DFT results

At the r2SCAN+rVV10 level, a surface Si atom (bonded to 3 C, and to Cl of the adsorbate; 0.1 Å below the adsorbate-free surface's top heavy atom) beside intact adsorbed SiMe3Cl on bare 4H-polytype SiC(112̄0) (surface coverage 0.93 nm⁻²) (remark: at best metastable, as a reacted form is lower) shows a smallest bonded Si–C distance of 1.79 angstrom, a maximum bond distance r_max(Si–C) of 1.88 angstrom and a r(Si_surf–Cl_ads) of 2.36 angstrom.

At the r2SCAN+rVV10 level, a Si atom (in C2H6ClSi; bonded to 2 C and Cl, and to O of the surface) of reacted SiMe2Cl2 (split into C2H6ClSi (on O and Zr) and Cl (on Zr)) on bare monoclinic-phase ZrO₂ (1̄11) substrate (surface coverage 0.75 nm⁻²) (remark: other products may be lower) shows a smallest bonded Si–C distance of 1.84 angstrom, a maximum bond distance r_max(Si–C) of 1.86 angstrom, a bond length d(Si-Cl) of 2.15 angstrom, a Si–O(surf) bond length of 1.63 angstrom and a height above the topmost non-hydrogen atom of the adsorbate-free surface of 1.7 angstrom.